DFT results

With rev-vdW-DF2, we obtain for CH3CH2OH* → CH2CH2OH* + H* on Mo(110) precovered with 10.7 O/nm² (slab area 1.12 × 10⁻¹⁴ cm² per cell) (remark: the layer has a lower arrangement that the search missed; the layer rearranges into a higher form than its reference, and a lower one may exist) a C-H distance in the transition state (breaking bond) of 1.61 Å, a magnitude of the transition state's imaginary frequency (rigid slab) of 842 cm-1, a net Bader charge on the adsorbate in the transition state of -0.34 e and a zero-point correction to the forward barrier of -0.16 eV.

Calculations on the reaction Ni(CH2CHCH2)2* → Ni(CH2CHCH2)(CH2CHCH)* + H* on Al/Ni-terminated NiAl(110) precovered with 2.1 CH2CHCH2 per nm² (0.94 nm² cell) with rev-vdW-DF2 yield a C-H distance in the transition state (breaking bond) of 1.52 Å, a magnitude of the transition state's imaginary frequency (rigid slab) of 699 cm-1, a net Bader charge on the adsorbate in the transition state of -0.59 e and a zero-point correction to the forward barrier of -0.15 eV.

With rev-vdW-DF2, we obtain for the (CH3)2NNH2* → CH3N(CH2)NH2* + H* step on an Ru(0001) slab with 3.1 Me-amd per nm² already adsorbed (1.59 nm² cell, Me-amd: N,N'-dimethylacetamidinate) a C-H distance in the transition state (breaking bond) of 1.44 Å, a magnitude of the transition state's imaginary frequency (rigid slab) of 957 cm-1, a net Bader charge on the adsorbate in the transition state of -0.12 e and a zero-point correction to the forward barrier of -0.15 eV.

Calculations on the splitting of adsorbed Ir(acac)(CO)2 into Ir(CH3C(O)CC(CH3)O)(CO)2* and H* on Ir(211) with a preadsorbed Si density of 2.2 per nm² (1.82 nm² cell, acac: acetylacetonate) with rev-vdW-DF2 yield a C-H distance in the transition state (breaking bond) of 1.50 Å, a magnitude of the transition state's imaginary frequency (rigid slab) of 804 cm-1, a net Bader charge on the adsorbate in the transition state of -0.57 e and a zero-point correction to the forward barrier of -0.19 eV.

With rev-vdW-DF2, we obtain for the conversion of adsorbed CHCHCCHO and adsorbed oxygen into adsorbed CHCHCCO and adsorbed OH on Rh(100) a C-H distance in the transition state (breaking bond) of 1.48 Å, a H-O distance in the transition state (forming bond) of 1.25 Å, a magnitude of the transition state's imaginary frequency (rigid slab) of 1610 cm-1, a net Bader charge on the adsorbate in the transition state of -1.35 e and a zero-point correction to the forward barrier of -0.15 eV.

Calculations on the reaction CH3O* → HCHO* + H* on Al/Cu-terminated η2-CuAl(001) (axes b < c < a) with rev-vdW-DF2 yield a C-H distance in the transition state (breaking bond) of 1.75 Å, a magnitude of the transition state's imaginary frequency (rigid slab) of 903 cm-1, a net Bader charge on the adsorbate in the transition state of -1.28 e and a zero-point correction to the forward barrier of -0.19 eV.

With rev-vdW-DF2, we obtain for Ta(CH3)(ads) → Ta(CH2)(ads) + H(ads) on ε-TaN(10-11) (N termination) a C-H distance in the transition state (breaking bond) of 1.52 Å, a magnitude of the transition state's imaginary frequency (rigid slab) of 1018 cm-1, a net Bader charge on the adsorbate in the transition state of 0.48 e and a zero-point correction to the forward barrier of -0.08 eV.

Calculations on the elementary step C2H6* → C2H5* + H* at the Al/Ru-terminated (110) surface of RuAl with rev-vdW-DF2 yield a C-H distance in the transition state (breaking bond) of 1.58 Å, a magnitude of the transition state's imaginary frequency (rigid slab) of 955 cm-1, a net Bader charge on the adsorbate in the transition state of -0.18 e and a zero-point correction to the forward barrier of -0.13 eV.